Formula  Space group  Case  Theory  Remark  Result
VLiO2  I41/amd, no. 141  +2.4% strain along the [110] axis, no transverse cell relaxation  PBE  -  mean nearest-neighbor separation 2.037 Å; minimum distance from V to its nearest neighbors 2.019 Å; distance from vanadium to the furthest atom in its first coordination sphere 2.057 Å
Al2BiScO6  R3, no. 146  in the ScBiFe2O6 lattice  PBE  -  mean nearest-neighbor separation 1.981 Å; average Al-site bond length (3 nearest neighbors) 1.914 Å
Ta2Nb3MoC6  P3m1  -3% biaxial strain in the (11-20) plane, other dimensions held  PBEsol  -  mean nearest-neighbor separation 2.141 Å; minimum distance from Ta to its nearest neighbors 2.140 Å; distance from tantalum to the furthest atom in its first coordination sphere 2.184 Å
TaW3S7Se  P3m1  +3% biaxial strain in the (0001) plane, other dimensions held  PBE+D3(BJ)  -  mean nearest-neighbor separation 2.455 Å; minimum distance from W to its nearest neighbors 2.430 Å; distance from tungsten to the furthest atom in its first coordination sphere 2.548 Å
NbZr4HfN6  Cm, no. 8  under biaxial strain of +3% in the (001) plane, other dimensions fixed  r²SCAN  -  mean nearest-neighbor separation 2.264 Å; minimum distance from Nb to its nearest neighbors 2.277 Å; distance from niobium to the furthest atom in its first coordination sphere 2.339 Å
CoCuAl  F-43m  +1.5% biaxial strain in the (111) plane, other dimensions held  PBE  -  mean nearest-neighbor separation 2.422 Å; minimum distance from Cu to its nearest neighbors 2.420 Å; distance from copper to the furthest atom in its first coordination sphere 2.428 Å
MoVTe4  -  nanosheet, in the WMoTe4 lattice  PBE  -  mean nearest-neighbor separation 2.721 Å; distance between the outermost atomic planes 4.084 Å; average V-site bond length (8 nearest neighbors) 2.769 Å
rutile TiO2  P42/mnm  +3% shear strain between [100] and [001]  PBEsol  -  mean nearest-neighbor separation 1.935 Å; minimum distance from Ti to its nearest neighbors 1.935 Å; distance from titanium to the furthest atom in its first coordination sphere 1.978 Å
NbTiGe2Si2  C2, no. 5  applied [100]–[010] shear of +0.75%  PBE  -  mean nearest-neighbor separation 2.599 Å; minimum distance from Nb to its nearest neighbors 2.624 Å; distance from niobium to the furthest atom in its first coordination sphere 2.886 Å
NbRuBa2O6  P4/mmm, no. 123  +3% strain along the [110] axis, no transverse cell relaxation  r²SCAN  -  mean nearest-neighbor separation 2.179 Å; minimum distance from O to its nearest neighbors 1.954 Å; distance from oxygen to the furthest atom in its first coordination sphere 2.082 Å
Pt3Se4Te2  P3m1, no. 156  under biaxial strain of +2% in the (0001) plane, other dimensions fixed  rev-vdW-DF2  -  mean nearest-neighbor separation 2.620 Å; minimum distance from Te to its nearest neighbors 2.672 Å; distance from tellurium to the furthest atom in its first coordination sphere 2.678 Å
cubic Laves phase PbAu2  -  under biaxial strain of +0.8% in the (001) plane  r²SCAN  -  mean nearest-neighbor separation 3.000 Å; minimum distance from Pb to its nearest neighbors 3.315 Å; distance from lead to the furthest atom in its first coordination sphere 3.492 Å
Al3SbAs2  P3m1, no. 156  applied [11-20]–[1-100] shear of +6.75%  PBE  -  mean nearest-neighbor separation 2.507 Å; minimum distance from Al to its nearest neighbors 2.483 Å; distance from aluminum to the furthest atom in its first coordination sphere 2.684 Å
W3GaN  Pm-3m  on the lattice of Cr3GaN  PBEsol  -  mean nearest-neighbor separation 2.046 Å; average W-site bond length (2 nearest neighbors) 1.889 Å
elpasolite Cs2KInF6  Fm-3m  +1.5% shear strain between [110] and [001]  PBE  -  mean nearest-neighbor separation 2.405 Å; minimum distance from Cs to its nearest neighbors 3.319 Å; distance from cesium to the furthest atom in its first coordination sphere 3.376 Å
Cd7ZnSe8  P3m1  +2.4% shear strain between [11-20] and [0001]  r²SCAN  -  mean nearest-neighbor separation 2.616 Å; minimum distance from Zn to its nearest neighbors 2.457 Å; distance from zinc to the furthest atom in its first coordination sphere 2.577 Å
Nb2S3Te  -  nanosheet  PBE  -  mean nearest-neighbor separation 2.523 Å; distance between the outermost atomic planes 3.596 Å; unit cell dimension a 3.354 Å; b-axis lattice constant 5.969 Å; average Nb-site bond length (6 nearest neighbors) 2.570 Å
ZnCdSSe  P3m1, no. 156  under biaxial strain of +2% in the (0001) plane, other dimensions fixed  PBE  -  mean nearest-neighbor separation 2.515 Å; minimum distance from Zn to its nearest neighbors 2.494 Å; distance from zinc to the furthest atom in its first coordination sphere 2.498 Å
Mn3SSe2  C2/m  +4.5% biaxial strain in the (010) plane, other dimensions held  PBEsol  -  mean nearest-neighbor separation 2.620 Å; minimum distance from S to its nearest neighbors 2.567 Å; distance from sulfur to the furthest atom in its first coordination sphere 2.722 Å
GeSi2N4  P21/m  +1% biaxial strain in the (100) plane, other dimensions held  PBE  -  mean nearest-neighbor separation 1.767 Å; minimum distance from N to its nearest neighbors 1.747 Å; distance from nitrogen to the furthest atom in its first coordination sphere 1.874 Å
Co8NbTi3  R3m, no. 160  under biaxial strain of +3% in the (11-20) plane  PBEsol  doubtful  mean nearest-neighbor separation 2.442 Å; minimum distance from Nb to its nearest neighbors 2.697 Å
Bi2GaTl  P3m1, no. 156  in the InGaBi2 lattice  PBE  -  mean nearest-neighbor separation 2.829 Å; average Tl-site bond length (4 nearest neighbors) 2.956 Å
WSnO5  Pm, no. 6  +3.6% strain along the [001] axis, no transverse cell relaxation  PBEsol  -  mean nearest-neighbor separation 1.901 Å; minimum distance from O to its nearest neighbors 1.799 Å; distance from oxygen to the furthest atom in its first coordination sphere 2.204 Å
SnSiS2Se2  -  sheet, +2.4% biaxial strain in its plane  PBEsol  -  mean nearest-neighbor separation 2.450 Å; distance between the outermost atomic planes 2.885 Å; minimum distance from Sn to its nearest neighbors 2.590 Å; distance from tin to the furthest atom in its first coordination sphere 2.684 Å